Simulation summary

Cl at the bcc Mo Σ9 (114)[1-10] symmetric tilt GB, substituting on the most open Mo site, one solute atom per 0.84 nm² / r2SCAN (remark: this method missed its lab check; the solute relaxes over 1 Å off that site) / impurity segregation energy with respect to the substitutional position in bulk Mo (negative = attractive): -1.97 eV
W at the Mo/TiN coincidence phase boundary, (110) plane of Mo against the Ti-terminated (111) plane of TiN, substituting on the most compressed Mo site, one solute atom per 0.98 nm², matched at 14:13 surface cells, rotated by 0.8°, TiN strained by 0.2% and -2.7% / r2SCAN (remark: not checked against measurements; an idealized interface, with no sites tried inside the TiN) / impurity segregation energy with respect to the substitutional position in bulk Mo (negative = attractive): 0.00 eV
Re at the coincidence interface of Mo(110) with O-terminated α-quartz SiO2(0001), one solute atom per 1.19 nm², matched at 17:6 surface cells, rotated by 4.7°, SiO2 strained by -0.9% and -4.3% / RPBE (remark: not checked against measurements; an idealized interface, with no sites tried inside the SiO2; the partner has distorted) / minimum segregation energy over all sites, relative to a substitutional site in bulk Mo (negative if bound): -0.14 eV
interfacial F at coincident Mo(110)/Ru(0001), substituting for Mo 1.2 Å from the interface plane, one solute atom per 1.05 nm², matched at 15:16 surface cells, rotated by 24.7°, Ru strained by 3% and 0.9% / r2SCAN (remark: not checked against measurements; an idealized interface, with no sites tried inside the Ru) / impurity segregation energy with respect to the substitutional position in bulk Mo (negative = attractive): -1.46 eV
Si segregant at the coincidence interface between Mo(110) and β-Si3N4(0001), substituting on the most open Mo site, one solute atom per 1.05 nm², matched at 15:2 surface cells, rotated by 19.5°, Si3N4 strained by 3.6% and 1.5% / r2SCAN (remark: not checked against measurements; an idealized interface, with no sites tried inside the Si3N4) / impurity segregation energy with respect to the substitutional position in bulk Mo (negative = attractive): -0.67 eV